First-principles data

When P at infinite dilution in CuGe2 [Fm-3m] is calculated with r²SCAN, the heat of solution of P is 0.18 eV, the heat of solution of P at saturation is 0.55 eV, the change of volume by one atom of P is -1.8 Å³ and the excess of the heat at saturation over that from the element is 0.37 eV.
We ran r²SCAN+rVV10 on Mg2SnSe4 [I4/mmm] and found that its net moment is 0.00 μB/atom.
When YCoSi2 [Cmcm] is calculated with r²SCAN, the net moment is 0.00 μB/atom.
We ran r²SCAN on the Sc2Zr7N10 (001) surface [Cmcm] and found that its work function is 3.65 eV.